Computed values

DFT (PBEsol) predicts that AuGaSe₂(010) surface [#33] (t_film = 12.8 Å) has an electron affinity χ of 4.18 eV.
r2SCAN meta-GGA gives K₅AuP₂(112̄0) surface [#166] (t_film = 11.1 Å) an electron affinity χ of 1.81 eV.
HSE06 hybrid DFT predicts that a neutral Mg-on-Si antisite in a sheet of MgSnSi2O6 (30-atom cell) (remark: doubtful) has an electron affinity χ of 4.49 eV.
DFT-LDA predicts that a neutral I vacancy (2-fold site) in a sheet of YI3 (32-atom cell) has an electron affinity χ of 4.14 eV.
optPBE-vdW gives In₃Ga₂Sb₅(100) surface [#119] (t_film = 6.7 Å) an electron affinity χ of 4.60 eV.
r2SCAN meta-GGA predicts that Pd₃Zn₂O₈(100) surface [#12] (t_film = 9.4 Å) has an electron affinity χ of 5.48 eV.
HISS predicts that Tl₂MnSnCl₆(101̄0) surface [#148] (t_film = 8.6 Å) (remark: not the ground state) has an electron affinity χ of 2.56 eV.
SCAN predicts that Sn₂Ge₃Se₂Te₃(112̄0) surface [#160] (t_film = 4.2 Å) has an electron affinity χ of 3.96 eV.
r2SCAN+D3(BJ) predicts that a two-dimensional structure of In₂Sb₄Te₉ [#8] (2-layer-thick film) (remark: doubtful) has an electron affinity χ of 4.80 eV.
DFT-LDA gives PbF₃(001) surface [#225] (t_film = 18.0 Å) an electron affinity χ of 6.45 eV.
sX-LDA predicts that a two-dimensional structure of Sn₂O₃ [#148] (2-layer-thick film) has an electron affinity χ of 2.64 eV.
SG4 predicts that Cd₄S₃Te(112̄0) surface [#160] (t_film = 8.5 Å) has an electron affinity χ of 4.04 eV.
HSE06 hybrid DFT gives the (001) surface of SrMgGe [Pnma] (4.2 Å film) an electron affinity χ of 1.90 eV.
HSE06 hybrid DFT gives a (010) thin film of CaPb₂Te₃ (thickness of about 10 Å, with substitution of the outermost Ca by Sr) an electron affinity χ of 3.06 eV.
HISS predicts that La₂Zr₂O₅Te₂(101) surface [#139] (t_film = 4.1 Å) has an electron affinity χ of 2.96 eV.
DFT (PBEsol) predicts that Cd₂ZnWO₆(010) surface [#14] (t_film = 8.2 Å) has an electron affinity χ of 4.20 eV.
HSE06+D3(BJ) predicts that a sheet of IrSF [P3m1] (1 layer) (remark: doubtful) has an electron affinity χ of 3.51 eV.
HSE06 hybrid DFT predicts that K₂NaScF₆(100) surface [#87] (t_film = 8.9 Å) has an electron affinity χ of 1.43 eV.
DFT (PBEsol) gives SnGe₄C(100) surface [#119] (slab thickness 3.8 Å, H-passivated) an electron affinity χ of 3.93 eV.
r2SCAN meta-GGA predicts that Zn₅SeTe₄(100) surface [#119] (t_film = 4.2 Å) has an electron affinity χ of 3.22 eV.
DFT-LDA gives Pb₂HgS₃(100) surface [#12] (t_film = 12.0 Å) an electron affinity χ of 3.80 eV.
DFT (PBEsol) gives RbRuF₆(112̄0) surface [#166] (t_film = 3.9 Å) an electron affinity χ of 6.22 eV.
r2SCAN+D3(BJ) gives NaLaTiO₄(100) surface [#129] (t_film = 3.7 Å) an electron affinity χ of 1.88 eV.
HSE12s predicts that a two-dimensional structure of CdGeBr₄ [#12] (2-layer-thick film) has an electron affinity χ of 3.54 eV.